DFT results

Task: estimate the r2SCAN meta-GGA result for Ag₈As in #139.
Answer: reflectance at 450 nm 66 %, reflectance at 550 nm 69 %, reflectance at 633 nm 73 % and reflectance at 650 nm 73 %

Task: estimate the r2SCAN meta-GGA result for AsLaNi₂P in #129.
Answer: reflectance at 450 nm 46 %, reflectance at 550 nm 45 %, reflectance at 633 nm 44 % and reflectance at 650 nm 44 %

Q: What does r2SCAN meta-GGA give for Zn7Al2 in P-31m?
A: The reflectance at 450 nm is 78 %, the reflectance at 550 nm is 79 %, the reflectance at 633 nm is 91 % and the reflectance at 650 nm is 92 %.

Task: estimate the r2SCAN meta-GGA result for Co₃Fe in #129.
Answer: reflectance at 450 nm 51 %, reflectance at 550 nm 48 %, reflectance at 633 nm 53 % and reflectance at 650 nm 54 %

Q: What does r2SCAN meta-GGA give for AlNiY in #62?
A: The reflectance at 450 nm is 53 %, the reflectance at 550 nm is 56 %, the reflectance at 633 nm is 58 % and the reflectance at 650 nm is 57 %.

Task: estimate the r2SCAN meta-GGA result for Ca5MgNi4 in C2/m.
Answer: reflectance at 450 nm 52 %, reflectance at 550 nm 49 %, reflectance at 633 nm 54 % and reflectance at 650 nm 54 %

Q: What does r2SCAN+U give for AsNiO₂ in #166?
A: The reflectance at 450 nm is 38 %, the reflectance at 550 nm is 48 %, the reflectance at 633 nm is 51 % and the reflectance at 650 nm is 51 %.

Q: What does r2SCAN+rVV10 give for GeS₃Te₃Y₈ in #166?
A: The reflectance at 450 nm is 27 %, the reflectance at 550 nm is 34 %, the reflectance at 633 nm is 40 % and the reflectance at 650 nm is 40 %.

Q: What does r2SCAN meta-GGA give for FeS₂Ti₆ in #189?
A: The reflectance at 450 nm is 51 %, the reflectance at 550 nm is 57 %, the reflectance at 633 nm is 60 % and the reflectance at 650 nm is 60 %.

Task: estimate the r2SCAN meta-GGA result for CuLaNO in #129.
Answer: reflectance at 450 nm 25 %, reflectance at 550 nm 23 %, reflectance at 633 nm 20 % and reflectance at 650 nm 22 %

Task: estimate the r2SCAN meta-GGA result for AgMgSc₂ in #225.
Answer: reflectance at 450 nm 46 %, reflectance at 550 nm 49 %, reflectance at 633 nm 42 % and reflectance at 650 nm 41 %

Q: What does r2SCAN meta-GGA give for IrCuGe4 in I4/mcm?
A: The reflectance at 450 nm is 57 %, the reflectance at 550 nm is 56 %, the reflectance at 633 nm is 58 % and the reflectance at 650 nm is 58 %.

Task: estimate the r2SCAN meta-GGA result for C₂Cr₂La in #139.
Answer: reflectance at 450 nm 38 %, reflectance at 550 nm 48 %, reflectance at 633 nm 58 % and reflectance at 650 nm 58 %

Q: What does r2SCAN+rVV10 give for AgNb2Te4 in Pm?
A: The reflectance at 450 nm is 41 %, the reflectance at 550 nm is 37 %, the reflectance at 633 nm is 35 % and the reflectance at 650 nm is 36 %.

Q: What does r2SCAN meta-GGA give for CrFeSiV in #216?
A: The reflectance at 450 nm is 59 %, the reflectance at 550 nm is 61 %, the reflectance at 633 nm is 56 % and the reflectance at 650 nm is 55 %.

Q: What does r2SCAN meta-GGA give for HfMnRu₂ in #225?
A: The reflectance at 450 nm is 50 %, the reflectance at 550 nm is 51 %, the reflectance at 633 nm is 50 % and the reflectance at 650 nm is 51 %.

Q: What does r2SCAN meta-GGA give for TbRhGe in Pnma?
A: The reflectance at 450 nm is 43 %, the reflectance at 550 nm is 46 %, the reflectance at 633 nm is 44 % and the reflectance at 650 nm is 43 %.

Task: estimate the r2SCAN meta-GGA result for ordered AuIn₀.₅Al₀.₅ in #166.
Answer: reflectance at 450 nm 77 %, reflectance at 550 nm 81 %, reflectance at 633 nm 80 % and reflectance at 650 nm 80 %

Task: estimate the r2SCAN meta-GGA result for La₂PtSi₃ in #191.
Answer: reflectance at 450 nm 46 %, reflectance at 550 nm 47 %, reflectance at 633 nm 51 % and reflectance at 650 nm 51 %

Q: What does r2SCAN meta-GGA give for As₂Pd in #58?
A: The reflectance at 450 nm is 59 %, the reflectance at 550 nm is 54 %, the reflectance at 633 nm is 55 % and the reflectance at 650 nm is 55 %.

Task: estimate the r2SCAN meta-GGA result for In₂PdTi in #123.
Answer: reflectance at 450 nm 44 %, reflectance at 550 nm 44 %, reflectance at 633 nm 46 % and reflectance at 650 nm 47 %

Task: estimate the r2SCAN meta-GGA result for Sn₂V in #70.
Answer: reflectance at 450 nm 55 %, reflectance at 550 nm 55 %, reflectance at 633 nm 54 % and reflectance at 650 nm 54 %

Q: What does r2SCAN meta-GGA give for NiRuSr₂Zn₆ in #166?
A: The reflectance at 450 nm is 45 %, the reflectance at 550 nm is 47 %, the reflectance at 633 nm is 47 % and the reflectance at 650 nm is 47 %.

Task: estimate the r2SCAN meta-GGA result for BiGa₄In in #191.
Answer: reflectance at 450 nm 77 %, reflectance at 550 nm 80 %, reflectance at 633 nm 78 % and reflectance at 650 nm 78 %